crystal	case	theory	remark	result
H-transfer step from adsorbed SiHF2 to the Rh(211) surface, SiHF2* → SiF2* + H*	-	rev-vdW-DF2	not checked against measurements	reaction energy (each species adsorbed separately) -1.21 eV
H-transfer step from adsorbed NiHCl to the Ni(111) surface, NiHCl* → NiCl* + H*	-	RPBE//rev-vdW-DF2	this method puts whole depositions too far uphill	reaction energy (each species adsorbed separately) 0.14 eV
surface reaction *HF → *F + *H on the Mo(110) surface already carrying 10.7 fluorine atoms per nm²	surface cell area 1.12 nm²	RPBE//rev-vdW-DF2	not checked against measurements; an adsorbed state may be short-lived; the layer rearranges into a higher form than its reference, and a lower one may exist; the layer has a lower arrangement that the search missed	reaction energy (each species adsorbed separately) -1.16 eV
reaction NH* → H* + N* on Si-terminated ZrSi2(021) (axes c < a < b)	-	r2SCAN+rVV10//rev-vdW-DF2	not checked against measurements	reaction energy (each species adsorbed separately) 0.04 eV
hydroxylated (-111) surface of monoclinic ZrO2, with 4.5 bridging OH groups per nm²	reaction C4H9O2* + H2O → C4H10O2 + OH* at a full inhibitor layer of butanal (bound by butanal + H* → C4H9O*; 3.0 per nm²), 1.33 nm² supercell	ωB97M-V//r2SCAN+rVV10	r2SCAN+rVV10 missed its lab check on layers' densities and losses	reaction energy (from the separated reactants to the adsorbed products) -0.08 eV; reaction energy (from the separated reactants to the separated products) 1.53 eV; reaction energy (from the separated reactants to the separated products, with the surface annealed) 1.27 eV; desorption energy of the gaseous product 1.61 eV
C2H4* dissociation to 2 CH2* on the Si/Ti termination of Ti5Si3(0001)	-	optB88-vdW//rev-vdW-DF2	not checked against measurements; the program warned about an electronic state; its magnetic state may differ from rev-vdW-DF2's	reaction energy (each species adsorbed separately) -0.42 eV
amorphous SiO2 film surface with an areal OH density of 4.1/nm²	reaction O-H* + MoCp2H2 → O-MoH2(C5H5)* + CpH (MoCp2H2 = bis(cyclopentadienyl)dihydridomolybdenum), 1.45 nm² supercell	rev-vdW-DF2//r2SCAN+rVV10	not checked against measurements; one patch of a glass that a learned potential made; the reference surface relaxed to a lower form; the slab has a lower form	reaction energy (from the separated reactants to the adsorbed products) -0.46 eV; reaction energy (from the separated reactants to the separated products) 1.17 eV; desorption energy of the gaseous product 1.63 eV
loss of one H atom from adsorbed CH3NH to the Al/Rh-terminated RhAl(110) surface, leaving CH2NH* and H*	-	r2SCAN+rVV10//rev-vdW-DF2	not checked against measurements	reaction energy (each species adsorbed separately) 0.13 eV
clean Ru(0001) surface	reaction Ru(dmbd)(CO)3 → C9H9O3Ru* + H* (by C-H scission; Ru(dmbd)(CO)3 = tricarbonyl(2,3-dimethylbutadiene)ruthenium) at a full inhibitor layer of 3-hexyne (bound by hexyne → C6H9* + ½ H2; 3.2 per nm²), less one molecule per cell,, 1.57 nm² supercell	rev-vdW-DF2//r2SCAN+rVV10	not checked against measurements; a product has no bond to the surface, and might desorb	reaction energy (from the separated reactants to the adsorbed products) 0.82 eV
bare (100) face of TiN	reaction [CH3O]* + Ru(EtCp)(dmpd) → dmpd* + [CH3O]Ru(EtCp) (Ru(EtCp)(dmpd) = (2,4-dimethylpentadienyl)(ethylcyclopentadienyl)ruthenium) at a full inhibitor layer of trimethoxy(propyl)silane (bound by Si(nPr)(OMe)3 → SiC5H13O2* + CH3O*; 1.7 per nm²), less one molecule per cell,, 1.78 nm² supercell	rev-vdW-DF2//r2SCAN+rVV10	not checked against measurements	reaction energy (from the separated reactants to the separated products) 1.94 eV
bare C54-TiSi2(001)	reaction [C5H7O2]* + Hf(NMe2)4 → NMe2* + [C5H7O2]Hf(NMe2)3* (Hf(NMe2)4 = tetrakis(dimethylamido)hafnium) at a full inhibitor layer of acetylacetone (enol) (bound by Hacac → C5H7O2* + H*; 2.6 per nm²), 1.57 nm² cell	rev-vdW-DF2//r2SCAN+rVV10	not checked against measurements; other bonds change too; the slab has a lower form	reaction energy (from the separated reactants to the adsorbed products) 0.64 eV
clean W(110) surface	reaction Ru(chd)(CO)3 → C9H7O3Ru* + H* (by C-H scission; Ru(chd)(CO)3 = tricarbonyl(1,3-cyclohexadiene)ruthenium), 1.13 nm² supercell	optB88-vdW//r2SCAN+rVV10	not checked against measurements	reaction energy (from the separated reactants to the adsorbed products) -4.52 eV
amorphous Al2O3 film surface with an areal OH density of 7.2/nm²	reaction [C5H7O2]* + Mo(cht)(CO)3 → [C5H7O2]Mo(cht)(CO)2* + CO (Mo(cht)(CO)3 = tricarbonyl(cycloheptatriene)molybdenum) at a full inhibitor layer of acetylacetone (enol) (bound by Hacac + OH* → C5H7O2* + H2O; 3.6 per nm²), 1.11 nm² supercell	optB88-vdW//r2SCAN+rVV10	not checked against measurements; one patch of a glass that a learned potential made; the separated products may be too high; the slab has a lower form	reaction energy (from the separated reactants to the separated products) 1.18 eV
a-Na2Si2O5	reaction Si-O + H2O → Si-OH + H-O of one molecule with one Si-O bond, one representative 1.56 Å bond forming angles of 112°, 113° and 144° at O, with 4 O ligands on the attacked Si and 1 Si and 3 Na on the leaving O	rev-vdW-DF2 on r2SCAN+rVV10 geometries	the same calculation in r2SCAN+rVV10 missed its lab check on reaction energies; a learned potential made the glass; other bonds change too; the search is unsure in glasses with a metal; the attacked bond doesn't fully break; includes a lasting rearrangement of the glass	reaction energy (from the free gas and the empty glass, negative if favourable) 0.23 eV
reaction Ni(CH2CHCH2)* → Ni* + CH2CHCH2* on Ni-terminated δ-Ni2Si(100) (axes b < a < c)	-	rev-vdW-DF2	this method puts whole depositions too far uphill	reaction energy (each species adsorbed separately) 0.02 eV
H-passivated Si(001)-(2×1)	reaction H* + H* → H2(g) (recombinative desorption) at the two atoms of one dimer (Si-H and Ge-H), 2.36 nm² surface cell	HSE06-D3(BJ)//r2SCAN+rVV10	not checked against measurements; other bonds change too; the surface rearranged as it relaxed	reaction energy (to the separated products) 1.83 eV; reaction energy (to the adsorbed products, before desorption) 1.74 eV; desorption energy of the gaseous product 0.09 eV